Li4IrH4 [I4/m] was studied in r²SCAN+rVV10, where its smallest eigenvalue of the plasma frequency tensor equals 3.04 eV, its solar absorptance of a flat surface equals 59 %, its plasmonic quality factor −ε1/ε2 at 633 nm equals 0.33, its reflectance (633 nm) equals 30 %, its visible light transmission (VLT) at 10 nm film thickness equals 92 % and its difference in reflectivity between polarization directions at a wavelength of 633 nm equals 74 points.

orthorhombic CuSr [Cmcm] (wavelength: 555, thickness: 10) was studied in DFT (PBEsol), where its smallest eigenvalue of the plasma frequency tensor equals 3.53 eV, its ratio of the second-largest to the largest principal plasma energy equals 0.81, its reflectance (555 nm) equals 62 %, its plasmonic quality factor −ε1/ε2 at 555 nm equals 1.01, its CIE 1976 lightness (L*) equals 83 and its a* value equals 0.00.

Within DFT (r2SCAN), KSrSb2O6 [Fm-3m] is found to have a smallest eigenvalue of the plasma frequency tensor of 4.15 eV and a solar absorptance of a flat surface of 39 %.

CaY3Te4 [Pm-3m] was studied in DFT (r2SCAN), where its smallest eigenvalue of the plasma frequency tensor equals 4.94 eV, its solar absorptance of a flat surface equals 50 %, its plasmonic quality factor −ε1/ε2 at 633 nm equals 0.26, its reflectance (633 nm) equals 26 % and its visible light transmission (VLT) at 10 nm film thickness equals 88 %.

Within DFT (r2SCAN), orthorhombic PtSrY [Pnma] is found to have a smallest eigenvalue of the plasma frequency tensor of 1.80 eV, a solar absorptance of a flat surface of 48 %, a plasmonic quality factor −ε1/ε2 at 633 nm of 0.40, a reflectance (633 nm) of 57 %, a visible light transmission (VLT) at 10 nm film thickness of 44 % and a difference in reflectivity between polarization directions at a wavelength of 633 nm of 7 points.

cubic IrLu2Rh [Fm-3m] (wavelength: 633, thickness: 10) was studied in DFT (r2SCAN), where its smallest eigenvalue of the plasma frequency tensor equals 4.17 eV, its reflectance (633 nm) equals 68 %, its plasmonic quality factor −ε1/ε2 at 633 nm equals 0.97, its CIE 1976 lightness (L*) equals 81, its a* value equals -2 and its color coordinate b* equals 34.

Within r²SCAN+rVV10, orthorhombic ordered CuTe0.75Se0.25 [Pmm2] is found to have a smallest eigenvalue of the plasma frequency tensor of 3.43 eV, a solar absorptance of a flat surface of 40 %, a plasmonic quality factor −ε1/ε2 at 633 nm of 1.81 and a reflectance (633 nm) of 74 %.

Ni5InP [P4/mmm] (wavelength: 633, thickness: 10) was studied in DFT (r2SCAN), where its smallest eigenvalue of the plasma frequency tensor equals 2.86 eV, its reflectance (633 nm) equals 59 %, its plasmonic quality factor −ε1/ε2 at 633 nm equals 0.37, its CIE 1976 lightness (L*) equals 80, its a* value equals -1 and its color coordinate b* equals 5.

rhombohedral Ir2LiZn2 [R-3m] (wavelength: 517, thickness: 10) was studied in r²SCAN+rVV10, where its smallest eigenvalue of the plasma frequency tensor equals 2.52 eV, its ratio of the second-largest to the largest principal plasma energy equals 1, its reflectance (517 nm) equals 63 %, its plasmonic quality factor −ε1/ε2 at 517 nm equals 0.01, its CIE 1976 lightness (L*) equals 81 and its a* value equals -5.

tetragonal AgAu2 [I4/mmm] (wavelength: 633, thickness: 10) was studied in DFT (r2SCAN), where its smallest eigenvalue of the plasma frequency tensor equals 7.84 eV, its ratio of the second-largest to the largest principal plasma energy equals 1, its reflectance (633 nm) equals 93 %, its plasmonic quality factor −ε1/ε2 at 633 nm equals 6.67, its CIE 1976 lightness (L*) equals 91 and its a* value equals 1.

Within DFT (r2SCAN), orthorhombic NO3ReSr2 [Immm] is found to have a smallest eigenvalue of the plasma frequency tensor of 0.51 eV, a solar absorptance of a flat surface of 50 %, a plasmonic quality factor −ε1/ε2 at 633 nm of 0.00 and a reflectance (633 nm) of 59 %.

Within r²SCAN+D4, hexagonal I3Li [P-62c] is found to have a smallest eigenvalue of the plasma frequency tensor of 0.19 eV, a plasmonic quality factor −ε1/ε2 at 633 nm of 7.15, a reflectance (633 nm) of 38 % and a solar absorptance of a flat surface of 62 %.

Within DFT (PBEsol), hexagonal SrZn2 [P6/mmm] (wavelength: 633, thickness: 10) is found to have a smallest eigenvalue of the plasma frequency tensor of 5.31 eV, a reflectance (633 nm) of 68 %, a plasmonic quality factor −ε1/ε2 at 633 nm of 1.59, a CIE 1976 lightness (L*) of 86, an a* value of -4 and a color coordinate b* of 8.

cubic LiMg2Pt [Fm-3m] (wavelength: 800, thickness: 10) was studied in DFT (PBEsol), where its smallest eigenvalue of the plasma frequency tensor equals 6.75 eV, its ratio of the second-largest to the largest principal plasma energy equals 1, its reflectance (800 nm) equals 84 %, its plasmonic quality factor −ε1/ε2 at 800 nm equals 1.88, its CIE 1976 lightness (L*) equals 88 and its a* value equals -6.

monoclinic Hf3MgS6 [C2/m] (wavelength: 633, thickness: 10) was studied in DFT (PBEsol), where its smallest eigenvalue of the plasma frequency tensor equals 1.90 eV, its ratio of the second-largest to the largest principal plasma energy equals 0.99, its spectral width of the transparent region above the lowest plasmon frequency equals 0.67 eV, its reflectance (633 nm) equals 19 %, its plasmonic quality factor −ε1/ε2 at 633 nm equals 0.00 and its CIE 1976 lightness (L*) equals 61.

Within DFT (r2SCAN), orthorhombic titanium(III) oxyfluoride [Pmmn] is found to have a smallest eigenvalue of the plasma frequency tensor of 0.54 eV, a solar absorptance of a flat surface of 50 %, a plasmonic quality factor −ε1/ε2 at 633 nm of 0.38, a reflectance (633 nm) of 57 %, a visible light transmission (VLT) at 10 nm film thickness of 71 % and a difference in reflectivity between polarization directions at a wavelength of 633 nm of 63 points.